Formula & Symmetry & Case & Theory & Remark & Result \\
\hline
InPd5 & R32 & neutral B(i), 24-atom cell, Pd-rich & PBEsol & doubtful & E_form -0.11 eV \\
CuGePSe & R3m & Bi(Se), 1 in 13 & vdW-DF3-opt2 & - & density of states N(E) averaged over approximately EF ± 0.4 eV 0.253 states/eV per atom \\